Task: estimate the DFT-PBE result for Sr₂Ta₂Ir₄Ga (#12).
Answer: ⟨d_NN⟩ (Ta site, 5-fold coordination) 2.620 Å